Simulation summary

interstitial O in amorphous In2O3 (at a site where it rests at charge 0 as a peroxide ion, with O bonded to In at 2.15 Å, In at 2.40 Å, and O bonded to In at 2.20 Å, In at 2.23 Å, In at 2.26 Å, Fermi level at the conduction band minimum, against ½O2) was studied in DD-PBE0 (remark: a learned potential made the glass; not checked against measurements, and a related check on crystals missed; a single hole may be bound too weakly; one site in one model), where its formation energy at charge -1 equals 0.83 eV.
Within LAK on r2SCAN geometries, an O atom (bonded to 4 Zn; 3.16 Å from the defect) at an O vacancy holding one H (charge -1; as H on metal; the missing O was bonded to 1 Ga and 3 Zn; nearest metals Ga at 1.8 Å, Zn at 1.9 Å, Zn at 2.2 Å, Zn at 2.6 Å and Zn at 3.3 Å) in amorphous oxide with a metal composition of In:Ga:Zn = 1:3:6 (remark: such values missed their lab check; a learned potential made the glass; metals trap two of the electrons, and in HSE06 such forms are almost never as stable as charge +1; the sign means little, as η is near 1) is found to have a ¹⁷O C_Q of 2.16 MHz.
Within scalar-relativistic r2SCAN, an isolated neutral Y–Te atom pair (lowest state found, positive when the dipole vector (− to +) points toward Te) is found to have a net electric dipole at a pair distance of 0.35 Å of -2.27 D, a net electric dipole at a pair distance of 0.4 Å of 0.09 D, a net electric dipole at a pair distance of 0.45 Å of -0.57 D, a net electric dipole at a pair distance of 0.5 Å of -3.45 D, a net electric dipole at a pair distance of 0.6 Å of -3.83 D and a net electric dipole at a pair distance of 0.7 Å of -3.49 D.
zinc blende GaN with Zn on 4.17% of the cation sites and Nb on 2.08% of the cation sites (stress-free, one quasi-random Ga45Zn2NbN48 cell) was studied in r2SCAN+rVV10, where its V/N_cation equals 22.81 Å3.